r2SCAN run on additional ruthenium atom in the amorphous TiSi2O6 matrix, q = +2, mean over supercells (remark: a learned potential made the glass) finished: Bader atomic charge of Ru at the migration starting point = 1.30 e, M_tot at the migration IS = 1 μB, distance between Ru and the closest neighboring atom in the initial configuration for migration = 1.96 Å, distortion energy of the amorphous matrix in the initial state of migration = 3.15 eV
r2SCAN on r2SCAN+rVV10 geometries run on Ru(0001) fully covered with fcc-site H, surface Ru atom (bonded to 2 H and 9 Ru, and to Si of the adsorbate; 0.1 Å above the adsorbate-free surface's top heavy atom; one of 2 alike) beside intact adsorbed SiF2, surface concentration Γ = 0.99 nm⁻² (remark: a bond of the surface opens) finished: ground-state partial charge on Ru from Bader analysis = -0.21 e, Bader charge of Ru with the core hole (hole charge included) = -0.50 e, range of initial-state Ru 3d5/2 core-level shifts among like atoms (max − min) = 0.08 eV